Computed values

[r2SCAN+rVV10 on rescaled rev-vdW-DF2 geometries] interstitial oxygen just below the silicon-terminated (021) surface of ZrSi2, axes c < a < b, 1.6 O atoms/nm², most stable site within 2.58 Å below the surface (remark: the same calculation in rev-vdW-DF2 missed its lab check on pure metals): absorption energy (O taken from gaseous H2O minus H2, negative if exothermic) = 0.27 eV, energy relative to O on the surface = 1.78 eV
[rev-vdW-DF2] interstitial O in the W(100) subsurface, 1.2 oxygen atoms per nm², in the most stable of the sites lying up to 2.15 Å under the surface (remark: this method missed its lab check on pure metals): absorption energy (O taken from gaseous H2O minus H2, negative if exothermic) = 2.16 eV, energy relative to O on the surface = 3.96 eV
[r2SCAN+rVV10 on rescaled rev-vdW-DF2 geometries] subsurface interstitial H under the Al-terminated NiAl(100) surface, 1.5 H atoms/nm², most stable site up to 2.15 Å deep (remark: the same calculation in rev-vdW-DF2 missed its lab check on pure metals; the clean slab may be magnetic): absorption energy (H taken from gaseous ½ H2, negative if exothermic) = 0.82 eV
[BEEF-vdW on rescaled rev-vdW-DF2 geometries] subsurface interstitial O beneath the ferromagnetic Ni(100) surface, 1.8 O nm⁻², minimum-energy site for 2.15 Å ≤ depth ≤ 4.3 Å (remark: the same calculation in rev-vdW-DF2 missed its lab check on pure metals): absorption energy (O taken from gaseous H2O minus H2, negative if exothermic) = 2.76 eV, energy relative to O on the surface = 2.94 eV
[BEEF-vdW on rescaled rev-vdW-DF2 geometries] subsurface interstitial C under the Si-terminated MnP-type RhSi(011) surface, cell axes with b < a < c, 1.3 C/nm², most stable site 2.15–4.3 Å below the surface (remark: the same calculation in rev-vdW-DF2 missed its lab check on pure metals; a whole plane shifted sideways, so it may depend on the slab's size): absorption energy (C taken from gaseous CH4 minus 2 H2, negative if exothermic) = 4.23 eV, energy relative to C on the surface = 1.32 eV
[RPBE on rescaled rev-vdW-DF2 geometries] interstitial carbon just below the scandium-terminated (010) surface of ScSi, axes c < a < b, 1.7 C atoms/nm², most stable site within 2.15 Å below the surface (remark: the same calculation in rev-vdW-DF2 missed its lab check on pure metals; a host atom moved far off its site): absorption energy (C taken from gaseous CH4 minus 2 H2, negative if exothermic) = 2.36 eV, energy relative to C on the surface = -0.43 eV
[RPBE on rescaled rev-vdW-DF2 geometries] subsurface B interstitial in Si-terminated h-MoSi2(10-11), 1.4 boron atoms per nm², in the most stable of the sites lying up to 2.15 Å under the surface (remark: the same calculation in rev-vdW-DF2 missed its lab check on pure metals): absorption energy (B taken from gaseous BH3 minus 3/2 H2, negative if exothermic) = -0.19 eV, energy relative to B on the surface = 0.47 eV
[BEEF-vdW on rescaled rev-vdW-DF2 geometries] interstitial fluorine just below the aluminum-terminated (110) surface of Al3Ti, 1.4 F nm⁻², minimum-energy site for 2.15 Å ≤ depth ≤ 5 Å (remark: the same calculation in rev-vdW-DF2 missed its lab check on pure metals): absorption energy (F taken from gaseous HF minus ½ H2, negative if exothermic) = 0.93 eV, energy relative to F on the surface = 2.45 eV
[BEEF-vdW on rescaled rev-vdW-DF2 geometries] subsurface interstitial C under the Mo(100) surface, 1.3 C atoms/nm², most stable site up to 2.15 Å deep (remark: the same calculation in rev-vdW-DF2 missed its lab check on pure metals): absorption energy (C taken from gaseous CH4 minus 2 H2, negative if exothermic) = 1.64 eV, energy relative to C on the surface = 1.75 eV
[BEEF-vdW on rescaled rev-vdW-DF2 geometries] interstitial S in the Pd(111) subsurface, 1.7 S nm⁻², minimum-energy site for 2.15 Å ≤ depth ≤ 4.3 Å (remark: the same calculation in rev-vdW-DF2 missed its lab check on pure metals): absorption energy (S taken from gaseous H2S minus H2, negative if exothermic) = 0.17 eV, energy relative to S on the surface = 1.75 eV
[r2SCAN+rVV10 on rescaled rev-vdW-DF2 geometries] B at a subsurface interstitial site of the Al/Rh-terminated RhAl(110) surface, 1.3 B nm⁻², minimum-energy site for 2.15 Å ≤ depth ≤ 4.3 Å (remark: the same calculation in rev-vdW-DF2 missed its lab check on pure metals): absorption energy (B taken from gaseous BH3 minus 3/2 H2, negative if exothermic) = 2.54 eV, energy relative to B on the surface = 2.95 eV